| formula | space group | case | method | result |
|---|---|---|---|---|
| Sc$_3$Rh$_3$GeAs$_2$ | P-62m, no. 189 | (11-21) surface, terminated by 2 As over 2 Sc and, on the other side, terminated by RhGe over Sc | r2SCAN | average surface formation energy 1.31 J/m^2; azimuthally averaged mean surface stress (tensile > 0) 1.5 N/m |
| Ru$_2$AlSn | Fm-3m, no. 225 | (111) surface, terminated by half a layer of Ru over Al and, on the other side, terminated by half a layer of Ru over Sn | r2SCAN | average surface formation energy 2.31 J/m^2; azimuthally averaged mean surface stress (tensile > 0) 2.3 N/m |
| PrIrIn$_5$ | P4/mmm, no. 123 | (100) surface, terminated by PrIrIn$_2$ over 3 In and, on the other side, terminated by 3 In over PrIrIn$_2$ | r2SCAN | average surface formation energy 0.98 J/m^2; azimuthally averaged mean surface stress (tensile > 0) 1.7 N/m |
| LaRh2B2C | I4/mmm | (001) surface, ending in LaC over B and, on the other side, ending in B over 2 Rh | r2SCAN | average surface formation energy 1.83 J/m^2; azimuthally averaged mean surface stress (tensile > 0) 1.6 N/m |
| RbMnCl$_3$ | Pm-3m, no. 221 | (100) surface, terminated by RbCl over MnCl$_2$ and, on the other side, terminated by MnCl$_2$ over RbCl | r2SCAN+U | average surface formation energy 0.25 J/m^2; azimuthally averaged mean surface stress (tensile > 0) 0.5 N/m |
| EuCu$_4$Al$_8$ | I4/mmm, no. 139 | (101) surface, terminated by Al over Cu$_2$Al$_2$ and, on the other side, terminated by Al over EuCu$_2$Al$_2$ | r2SCAN | average surface formation energy 1.27 J/m^2; azimuthally averaged mean surface stress (tensile > 0) 1.4 N/m |
| SrCu2Si | R-3m | (10-11) surface, ending in Sr over Cu and, on the other side, ending in Cu over Si | r2SCAN | average surface formation energy 1.28 J/m^2; azimuthally averaged mean surface stress (tensile > 0) 0.3 N/m |
| ordered Sn$_{0.25}$Ge$_{0.75}$Te | Pmmm, no. 47 | (100) surface, terminated by SnGeTe$_2$ over Ge$_2$Te$_2$ and, on the other side, terminated by Ge$_2$Te$_2$ over SnGeTe$_2$ | r2SCAN+rVV10 | average surface formation energy 0.45 J/m^2; azimuthally averaged mean surface stress (tensile > 0) 0.4 N/m |
| Ba2SmCu3O6 | P4/mmm | (100) surface, ending in Cu0.5O (out of Cu3O4) over Ba2SmO2 and, on the other side, ending in Cu2.5O3 (out of Cu3O4) over Ba2SmO2 | r2SCAN | average surface formation energy 1.12 J/m^2; azimuthally averaged mean surface stress (tensile > 0) 1.1 N/m |
| RuAl$_6$ | Cmcm, no. 63 | (001) surface, terminated by half a layer of Al over 2 Al and, on the other side, terminated by half a layer of Al over RuAl$_2$ | r2SCAN | average surface formation energy 1.36 J/m^2; azimuthally averaged mean surface stress (tensile > 0) 1.4 N/m |
| AgZn$_2$GaSe$_4$ | Pm, no. 6 | (010) surface, terminated by ZnGaSe$_2$ over AgZnSe$_2$ and, on the other side, terminated by AgZnSe$_2$ over ZnGaSe$_2$ | r2SCAN | average surface formation energy 0.32 J/m^2; azimuthally averaged mean surface stress (tensile > 0) 0.5 N/m |
| bixbyite In$_2$O$_3$ | - | (110) surface, terminated by InO$_2$ over In$_2$O$_2$ and, on the other side, terminated by In over 3 O | r2SCAN | average surface formation energy 1.34 J/m^2; energy of filled surface states above the top of the valence band 0.32 eV; azimuthally averaged mean surface stress (tensile > 0) 1.3 N/m |
| Sr$_2$Rh$_5$B$_4$ | Fmmm, no. 69 | (111) surface, terminated by Rh over Sr and, on the other side, terminated by Sr over B | r2SCAN | average surface formation energy 1.72 J/m^2; azimuthally averaged mean surface stress (tensile > 0) 1.5 N/m |
| Heusler Fe$_2$TiGa | - | (100) surface, terminated by TiGa over 2 Fe and, on the other side, terminated by 2 Fe over TiGa | r2SCAN | average surface formation energy 1.93 J/m^2; azimuthally averaged mean surface stress (tensile > 0) 2.7 N/m |
| ZrTi4N | C2/c | (100) surface, ending in Zr over Ti and, on the other side, ending in Ti over Ti and N | r2SCAN | average surface formation energy 2.03 J/m^2; azimuthally averaged mean surface stress (tensile > 0) 1.7 N/m |
| Ru$_2$TiSi | Fm-3m, no. 225 | (100) surface, terminated by 2 Ru over TiSi and, on the other side, terminated by TiSi over 2 Ru | r2SCAN | average surface formation energy 3.23 J/m^2; azimuthally averaged mean surface stress (tensile > 0) 4.2 N/m |
| La$_2$Ti$_3$O$_9$ | C2/m, no. 12 | (11-1) surface, terminated by half a layer of O over LaTi$_2$O$_2$, 4 O and La$_2$Ti$_2$O$_2$ | r2SCAN | average surface formation energy 1.22 J/m^2; azimuthally averaged mean surface stress (tensile > 0) 0.2 N/m |
| Ba2Ir2InSn3 | Cm | (001) surface, ending in Sn over BaIr and In and, on the other side, ending in Sn over BaIr and Sn | r2SCAN | average surface formation energy 0.77 J/m^2; azimuthally averaged mean surface stress (tensile > 0) 0.6 N/m |
| SnNbSe2 | P63/mmc | (10-11) surface, ending in Sn over Se and, on the other side, ending in Se over Se and Nb | r2SCAN | average surface formation energy 0.84 J/m^2; azimuthally averaged mean surface stress (tensile > 0) -0.2 N/m |
| TaNb$_2$Mn$_3$ | P4/mmm, no. 123 | (001) surface, terminated by Nb over Mn and Nb and, on the other side, terminated by Mn over Ta | r2SCAN | average surface formation energy 3.63 J/m^2; azimuthally averaged mean surface stress (tensile > 0) 2.6 N/m |
| Cu$_4$In$_3$AlSe$_8$ | P1, no. 1 | (001) surface, terminated by Cu over Se and, on the other side, terminated by Se over In and Se | r2SCAN | average surface formation energy 0.44 J/m^2; azimuthally averaged mean surface stress (tensile > 0) 0.0 N/m |
| LiYGa$_4$ | P-6m2, no. 187 | (0001) surface, terminated by Li over Ga and, on the other side, terminated by Ga over Ga and Y | r2SCAN | average surface formation energy 0.85 J/m^2; azimuthally averaged mean surface stress (tensile > 0) 0.7 N/m |
| mitrofanovite Pt3Te4 | R-3m | (0001) surface, ending in Te over Pt | r2SCAN+rVV10 | average surface formation energy 0.32 J/m^2; cleavage energy E$_{cl}$ 39.7 meV/Å²; azimuthally averaged mean surface stress (tensile > 0) 0.6 N/m |
| ordered In$_{0.25}$Al$_{0.75}$P | P-43m, no. 215 | (210) surface, terminated by In (out of InAl) over P, half a layer of Al and P and, on the other side, terminated by half a layer of Al over P, Al (out of InAl) and P | r2SCAN | average surface formation energy 1.16 J/m^2; energy of filled surface states above the top of the valence band 0.13 eV; offset of the empty surface band minimum below the bulk CBM 0.41 eV; azimuthally averaged mean surface stress (tensile > 0) 0.1 N/m |
| NbReSi | Ima2 | (110) surface, ending in Re over Nb and ReSi and, on the other side, ending in Nb over ReSi | r2SCAN | average surface formation energy 2.66 J/m^2; azimuthally averaged mean surface stress (tensile > 0) 0.2 N/m |
| Sr$_4$Ti$_5$Si$_4$O$_{22}$ | C2/m, no. 12 | (001) surface, terminated by 2 O over Sr$_2$Si and, on the other side, terminated by 2 O over Ti$_4$O$_4$ | r2SCAN | average surface formation energy 1.17 J/m^2; energy of filled surface states above the top of the valence band 1.15 eV; azimuthally averaged mean surface stress (tensile > 0) 0.5 N/m |
| CaFe$_3$Ti$_4$O$_{12}$ | Im-3, no. 204 | (211) surface, terminated by O over O and Fe$_2$Ti$_2$O$_2$ and, on the other side, terminated by O over O and O | r2SCAN+U | average surface formation energy 1.50 J/m^2; offset of the empty surface band minimum below the bulk CBM 0.32 eV; azimuthally averaged mean surface stress (tensile > 0) 0.0 N/m |
| Y$_3$SiTe$_2$ | Immm, no. 71 | (011) surface, terminated by half a layer of Te over Y | r2SCAN+rVV10 | average surface formation energy 1.04 J/m^2; azimuthally averaged mean surface stress (tensile > 0) 0.7 N/m |
| Ca2AlTiSi2O9F | P1 | (110) surface, ending in 2 O over 2 O and Ca2AlTiSi2OF | r2SCAN | average surface formation energy 0.93 J/m^2; energy of filled surface states above the top of the valence band 0.93 eV; azimuthally averaged mean surface stress (tensile > 0) 2.1 N/m |
| Cu$_3$Sn(PO$_4$)$_4$ | Pm, no. 6 | (100) surface, terminated by 3 O over O and, on the other side, terminated by 3 O over Cu | r2SCAN | average surface formation energy 0.45 J/m^2; azimuthally averaged mean surface stress (tensile > 0) 0.0 N/m |
| ordered Mg$_{0.25}$Hg$_{0.75}$S | P-43m, no. 215 | (110) surface, terminated by Hg$_2$S$_2$ over MgHgS$_2$ and, on the other side, terminated by MgHgS$_2$ over Hg$_2$S$_2$ | r2SCAN+rVV10 | average surface formation energy 0.46 J/m^2; azimuthally averaged mean surface stress (tensile > 0) 0.2 N/m |
| ScZrTi$_2$As$_2$ | I4mm, no. 107 | (103) surface, terminated by As over Zr and, on the other side, terminated by Ti over As and Sc | r2SCAN | average surface formation energy 1.83 J/m^2; azimuthally averaged mean surface stress (tensile > 0) 1.5 N/m |